Simulation summary

Cu1 Fe1 Ga1 Ti1 [F-43m, cubic] was studied in r2SCAN meta-GGA, where its number of 3d electrons per titanium atom in filled states equals 3.0, its barycentre of the filled part of the Ti 3d band referenced to the Fermi energy equals -1.90 eV, its number of 3d electrons per iron atom in filled states equals 6.9, its barycentre of the filled part of the Fe 3d band referenced to the Fermi energy equals -1.80 eV, its number of 3d electrons per copper atom in filled states equals 9.6 and its barycentre of the filled part of the Cu 3d band referenced to the Fermi energy equals -3.79 eV. Ag1 As1 Pt5 [P4/mmm, tetragonal] was studied in r2SCAN meta-GGA, where its number of 5d electrons per platinum atom in filled states equals 9.0, its barycentre of the filled part of the Pt 5d band referenced to the Fermi energy equals -2.99 eV, its number of 4d electrons per silver atom in filled states equals 9.8, its barycentre of the filled part of the Ag 4d band referenced to the Fermi energy equals -4.16 eV, its number of 4s electrons per arsenic atom in filled states equals 1.6 and its barycentre of the filled part of the As 4s band referenced to the Fermi energy equals -12.66 eV. N4 Si1 Ta3 [Pm-3m, cubic] was studied in r2SCAN meta-GGA, where its number of 5d electrons per tantalum atom in filled states equals 3.3, its barycentre of the filled part of the Ta 5d band referenced to the Fermi energy equals -4.63 eV, its number of 3p electrons per silicon atom in filled states equals 1.2, its barycentre of the filled part of the Si 3p band referenced to the Fermi energy equals -7.18 eV, its number of 2p electrons per nitrogen atom in filled states equals 4.1 and its barycentre of the filled part of the N 2p band referenced to the Fermi energy equals -6.74 eV. Sr3Zn2Sn4 [C2/m] was studied in r2SCAN meta-GGA, where its number of 3d electrons per zinc atom in filled states equals 10, its barycentre of the filled part of the Zn 3d band referenced to the Fermi energy equals -7.96 eV, its number of 5s electrons per tin atom in filled states equals 1.6, its barycentre of the filled part of the Sn 5s band referenced to the Fermi energy equals -7.83 eV, its number of 5p electrons per tin atom in filled states equals 3.7 and its barycentre of the filled part of the Sn 5p band referenced to the Fermi energy equals -2.52 eV. Within r2SCAN+rVV10, K1 Rb2 Sb1 Se4 [I-42m, tetragonal] is found to have a number of 4p electrons per rubidium atom in filled states of 6.0, an occupied Rb 4p band centre relative to the VBM of -10.14 eV, a number of 3p electrons per potassium atom in filled states of 6.0, an occupied K 3p band centre relative to the VBM of -13.00 eV, a number of 5s electrons per antimony atom in filled states of 1.4 and an occupied Sb 5s band centre relative to the VBM of -9.73 eV. SrFe2In9 [P6/mmm] was studied in r2SCAN meta-GGA, where its number of 3d electrons per iron atom in filled states equals 6.9, its barycentre of the filled part of the Fe 3d band referenced to the Fermi energy equals -2.25 eV, its number of 5s electrons per indium atom in filled states equals 1.2, its barycentre of the filled part of the In 5s band referenced to the Fermi energy equals -5.44 eV, its number of 5p electrons per indium atom in filled states equals 2.1 and its barycentre of the filled part of the In 5p band referenced to the Fermi energy equals -3.31 eV. Within r2SCAN meta-GGA, Y3CoAg2 [Cmmm] is found to have a number of 4d electrons per yttrium atom in filled states of 2.2, a barycentre of the filled part of the Y 4d band referenced to the Fermi energy of -1.75 eV, a number of 3d electrons per cobalt atom in filled states of 7.8, a barycentre of the filled part of the Co 3d band referenced to the Fermi energy of -1.93 eV, a number of 4d electrons per silver atom in filled states of 9.7 and a barycentre of the filled part of the Ag 4d band referenced to the Fermi energy of -5.25 eV. Within r2SCAN meta-GGA, La1 O2 S1 Sc1 [P4mm, tetragonal] is found to have a number of 5d electrons per lanthanum atom in filled states of 1.3, an occupied La 5d band centre relative to the VBM of -2.59 eV, a number of 4f electrons per lanthanum atom in filled states of 0.2, an occupied La 4f band centre relative to the VBM of -1.68 eV, a number of 3d electrons per scandium atom in filled states of 1.3 and an occupied Sc 3d band centre relative to the VBM of -2.61 eV. Within r2SCAN+rVV10, As3 Ba2 Sr3 [P63/mcm, hexagonal] is found to have a number of 5p electrons per barium atom in filled states of 6.0, a barycentre of the filled part of the Ba 5p band referenced to the Fermi energy of -14.22 eV, a number of 4s electrons per arsenic atom in filled states of 1.8, a barycentre of the filled part of the As 4s band referenced to the Fermi energy of -10.14 eV, a number of 4p electrons per arsenic atom in filled states of 4.9 and a barycentre of the filled part of the As 4p band referenced to the Fermi energy of -2.16 eV. Hf1 Mn5 Nb4 [P4/mmm, tetragonal] was studied in r2SCAN meta-GGA, where its number of 5d electrons per hafnium atom in filled states equals 3.2, its barycentre of the filled part of the Hf 5d band referenced to the Fermi energy equals -2.10 eV, its number of 4d electrons per niobium atom in filled states equals 4.3, its barycentre of the filled part of the Nb 4d band referenced to the Fermi energy equals -2.55 eV, its number of 3d electrons per manganese atom in filled states equals 5.9 and its barycentre of the filled part of the Mn 3d band referenced to the Fermi energy equals -1.57 eV. Fe1 Ti5 Zn4 [P4/mmm, tetragonal] was studied in r2SCAN meta-GGA, where its number of 3d electrons per titanium atom in filled states equals 3.1, its barycentre of the filled part of the Ti 3d band referenced to the Fermi energy equals -1.65 eV, its number of 3d electrons per iron atom in filled states equals 6.9, its barycentre of the filled part of the Fe 3d band referenced to the Fermi energy equals -2.14 eV, its number of 3d electrons per zinc atom in filled states equals 9.9 and its barycentre of the filled part of the Zn 3d band referenced to the Fermi energy equals -7.32 eV. Within r2SCAN meta-GGA, Ga1 N1 Ta2 [P63/mmc, hexagonal] is found to have a number of 5d electrons per tantalum atom in filled states of 3.7, a barycentre of the filled part of the Ta 5d band referenced to the Fermi energy of -3.53 eV, a number of 4s electrons per gallium atom in filled states of 1.1, a barycentre of the filled part of the Ga 4s band referenced to the Fermi energy of -7.30 eV, a number of 4p electrons per gallium atom in filled states of 2.2 and a barycentre of the filled part of the Ga 4p band referenced to the Fermi energy of -4.20 eV. Within r2SCAN+U, Bi1 Ge1 Mn1 O5 [C2/c, monoclinic] is found to have a number of 6s electrons per bismuth atom in filled states of 1.8, an occupied Bi 6s band centre relative to the VBM of -8.27 eV, a number of 6p electrons per bismuth atom in filled states of 1.2, an occupied Bi 6p band centre relative to the VBM of -3.89 eV, a number of 3d electrons per manganese atom in filled states of 4.9 and an occupied Mn 3d band centre relative to the VBM of -3.16 eV. Nb2 Ta5 [I4/mmm, tetragonal] was studied in r2SCAN meta-GGA, where its number of 5d electrons per tantalum atom in filled states equals 4.0, its barycentre of the filled part of the Ta 5d band referenced to the Fermi energy equals -1.71 eV, its number of 4d electrons per niobium atom in filled states equals 4.3 and its barycentre of the filled part of the Nb 4d band referenced to the Fermi energy equals -1.66 eV. Within r2SCAN+rVV10, Au1 Br4 Sb1 [C2/c, monoclinic] is found to have a number of 5d electrons per gold atom in filled states of 9.7, an occupied Au 5d band centre relative to the VBM of -2.06 eV, a number of 5s electrons per antimony atom in filled states of 2.0, an occupied Sb 5s band centre relative to the VBM of -7.86 eV, a number of 5p electrons per antimony atom in filled states of 2.1 and a number of 4p electrons per bromine atom in filled states of 5.3. Within r2SCAN meta-GGA, Ca8Ga2Sn [C2/m] is found to have a number of 5p electrons per tin atom in filled states of 4.4 and a barycentre of the filled part of the Sn 5p band referenced to the Fermi energy of -1.97 eV. Within r2SCAN+rVV10, Bi2 S4 Zn1 [Fd-3m, cubic] is found to have a number of 6s electrons per bismuth atom in filled states of 2.0, an occupied Bi 6s band centre relative to the VBM of -9.80 eV, a number of 6p electrons per bismuth atom in filled states of 2.1, a number of 3d electrons per zinc atom in filled states of 10, an occupied Zn 3d band centre relative to the VBM of -6.51 eV and a number of 3p electrons per sulfur atom in filled states of 4.8. Within r2SCAN meta-GGA, Sc2Pt2SbAs [Pm] is found to have a number of 5p electrons per antimony atom in filled states of 3.7, an occupied Sb 5p band centre relative to the VBM of -3.92 eV, a number of 4s electrons per arsenic atom in filled states of 1.7, an occupied As 4s band centre relative to the VBM of -11.83 eV, a number of 4p electrons per arsenic atom in filled states of 3.9 and an occupied As 4p band centre relative to the VBM of -3.93 eV. Within r2SCAN meta-GGA, Ag1 Mo1 Pt2 [P4/mmm, tetragonal] is found to have a number of 4d electrons per molybdenum atom in filled states of 5.1, a barycentre of the filled part of the Mo 4d band referenced to the Fermi energy of -3.13 eV, a number of 5d electrons per platinum atom in filled states of 8.9, a barycentre of the filled part of the Pt 5d band referenced to the Fermi energy of -3.70 eV, a number of 4d electrons per silver atom in filled states of 9.8 and a barycentre of the filled part of the Ag 4d band referenced to the Fermi energy of -4.41 eV. Within r2SCAN meta-GGA, Cu1 Ga1 Hf1 Rh1 [F-43m, cubic] is found to have a number of 5d electrons per hafnium atom in filled states of 3.0, a barycentre of the filled part of the Hf 5d band referenced to the Fermi energy of -2.96 eV, a number of 4d electrons per rhodium atom in filled states of 8.3, a barycentre of the filled part of the Rh 4d band referenced to the Fermi energy of -2.91 eV, a number of 3d electrons per copper atom in filled states of 9.7 and a barycentre of the filled part of the Cu 3d band referenced to the Fermi energy of -3.62 eV. Within r2SCAN+rVV10, C8H6CuN3 [P21/c, monoclinic] is found to have a number of 3d electrons per copper atom in filled states of 9.7, an occupied Cu 3d band centre relative to the VBM of -1.26 eV, a number of 2p electrons per carbon atom in filled states of 2.5, an occupied C 2p band centre relative to the VBM of -6.17 eV, a number of 2p electrons per nitrogen atom in filled states of 3.6 and an occupied N 2p band centre relative to the VBM of -5.71 eV. Within r2SCAN meta-GGA, F4 Ga1 In1 [C2/m, monoclinic] is found to have a number of 5s electrons per indium atom in filled states of 1.7, an occupied In 5s band centre relative to the VBM of -1.43 eV, a number of 5p electrons per indium atom in filled states of 0.5, an occupied In 5p band centre relative to the VBM of -3.73 eV, a number of 4s electrons per gallium atom in filled states of 0.4 and an occupied Ga 4s band centre relative to the VBM of -8.17 eV. Within r2SCAN meta-GGA, VWMo3 [Cmcm] is found to have a number of 3d electrons per vanadium atom in filled states of 3.8, a barycentre of the filled part of the V 3d band referenced to the Fermi energy of -1.88 eV, a number of 5d electrons per tungsten atom in filled states of 4.9, a barycentre of the filled part of the W 5d band referenced to the Fermi energy of -2.96 eV, a number of 4d electrons per molybdenum atom in filled states of 5.2 and a barycentre of the filled part of the Mo 4d band referenced to the Fermi energy of -2.70 eV. Ca1 F5 Mn1 [C2/c, monoclinic] was studied in r2SCAN+U, where its number of 3d electrons per manganese atom in filled states equals 4.7, its occupied Mn 3d band centre relative to the VBM equals -3.56 eV, its number of 2p electrons per fluorine atom in filled states equals 5.7 and its occupied F 2p band centre relative to the VBM equals -3.63 eV. In1 Te5 [Cm, monoclinic] was studied in r2SCAN+rVV10, where its number of 5s electrons per indium atom in filled states equals 1.2, its barycentre of the filled part of the In 5s band referenced to the Fermi energy equals -5.51 eV, its number of 5p electrons per indium atom in filled states equals 1.8, its number of 5s electrons per tellurium atom in filled states equals 1.9, its barycentre of the filled part of the Te 5s band referenced to the Fermi energy equals -11.22 eV and its number of 5p electrons per tellurium atom in filled states equals 4.1. Within r2SCAN+rVV10, AuPuI6 [P-1] is found to have a number of 5d electrons per gold atom in filled states of 9.3, an occupied Au 5d band centre relative to the VBM of -4.53 eV, a number of 6d electrons per plutonium atom in filled states of 1.9, a number of 5f electrons per plutonium atom in filled states of 5.4, an occupied Pu 5f band centre relative to the VBM of -0.66 eV and a number of 5p electrons per iodine atom in filled states of 5.2. C12H11Cl3N3Ru [P-1, triclinic] was studied in r2SCAN+rVV10, where its number of 1s electrons per hydrogen atom in filled states equals 0.6, its occupied H 1s band centre relative to the VBM equals -6.50 eV, its number of 3p electrons per chlorine atom in filled states equals 5.5 and its occupied Cl 3p band centre relative to the VBM equals -2.48 eV. Ce2 Zn17 [P63/mmc, hexagonal] was studied in r2SCAN meta-GGA, where its number of 5d electrons per cerium atom in filled states equals 3.4, its barycentre of the filled part of the Ce 5d band referenced to the Fermi energy equals -2.10 eV, its number of 4f electrons per cerium atom in filled states equals 1.1, its barycentre of the filled part of the Ce 4f band referenced to the Fermi energy equals -0.29 eV, its number of 3d electrons per zinc atom in filled states equals 10 and its barycentre of the filled part of the Zn 3d band referenced to the Fermi energy equals -7.66 eV. Within r2SCAN meta-GGA, Mg2In7 [P-31m] is found to have a number of 5s electrons per indium atom in filled states of 1.3, a barycentre of the filled part of the In 5s band referenced to the Fermi energy of -4.83 eV, a number of 5p electrons per indium atom in filled states of 2.0 and a barycentre of the filled part of the In 5p band referenced to the Fermi energy of -3.42 eV. C15H16BrNO5 [P-1, triclinic] was studied in r2SCAN+rVV10, where its number of 2p electrons per carbon atom in filled states equals 2.7, its occupied C 2p band centre relative to the VBM equals -4.97 eV, its number of 1s electrons per hydrogen atom in filled states equals 0.7, its occupied H 1s band centre relative to the VBM equals -5.45 eV, its number of 2p electrons per oxygen atom in filled states equals 4.4 and its occupied O 2p band centre relative to the VBM equals -4.09 eV. Within r2SCAN meta-GGA, Al1 Ba2 Ge4 Mg3 [P-4m2, tetragonal] is found to have a number of 4p electrons per germanium atom in filled states of 3.8 and a barycentre of the filled part of the Ge 4p band referenced to the Fermi energy of -2.39 eV. Within r2SCAN meta-GGA, Rh2 Sb2 Sc1 [Pmmn, orthorhombic] is found to have a number of 5p electrons per antimony atom in filled states of 3.3 and a barycentre of the filled part of the Sb 5p band referenced to the Fermi energy of -3.95 eV.